r²SCAN+SOC run on monoclinic RuHfTi₄C₂N₄ (C2, #5) (remark: doubtful: it includes the strain energy of another functional's geometry) finished: formation energy = -1.29 eV/atom